transition-state theory on r²SCAN+rVV10 predicts that the reaction O-H* + Ru(C6H6)(chd) → O-Ru(C6H6)(chd·H)* (Ru(C6H6)(chd) = (benzene)(1,3-cyclohexadiene)ruthenium) at a full inhibitor layer of acetic acid (bound by AcOH + OH* → C2H3O2* + H2O; 3.4 per nm²), less one molecule per cell, on amorphous SiO2 surface with an OH density of 4.1 nm⁻² (1.45 nm² supercell, gas pressure 10 Pa) (remark: not checked against measurements; a spectator ligand has slipped on or left its metal; an unconfirmed saddle; one patch of a glass that a learned potential made; the product can fall back, so it assumes a further step that takes 1 s; the slab has a lower form; with estimated vibrations) has a lg(r_net / s⁻¹) per site, competing pathways excluded, T = 150 °C of -19.5, a lg(r_net / s⁻¹) per site, competing pathways excluded, T = 250 °C of -18.7 and a lg(r_net / s⁻¹) per site, competing pathways excluded, T = 350 °C of -18.2.